[HSE06] wurtzite GaN (space group P63mc), Si on N's site, charge 0, spin 1/2, about C1 symmetry, nucleus: Ga with 4 N at 1.93 to 1.95 Å, 4.94 Å from the atom with the most spin (remark: the isotropic part lacks core polarization): principal ⁶⁹Ga hyperfine value (smallest in size) = 19.3 MHz, principal ⁶⁹Ga hyperfine value (middle in size) = 19.7 MHz, principal ⁶⁹Ga hyperfine value (largest in size) = 27.9 MHz